Calculated properties

Q: What does vdW-DF-cx give for a (110) slab of ZrAg4 (~14 Å thick ({210} of the parent cubic lattice), outermost Ag replaced by Cu)?
A: The density of states within about 0.2 eV of the Fermi level is 0.467 states/eV per atom.

Q: What does r²SCAN give for Ag substituting for Pd in K2PdF6 in P-3m1 (1 in 6)?
A: The computed widest gap near the Fermi level is 1.303 eV and the computed gap between filled and empty levels is 0.000 eV.

Task: estimate the r2SCAN+D3(BJ) result for neutral antisite tellurium on the sulfur sublattice in monoclinic Hf3S2Se2Te2 in C2, monoclinic (27-atom supercell, elemental reference states).
Answer: formation energy 1.44 eV

Q: What does PBEsol give for a bromine dopant on an oxygen site (3-fold site) in orthorhombic lead tetroxide (Pb3O4) in Pbam, orthorhombic (1-in-16 replacement)?
A: The substitution energy is 2.03 eV.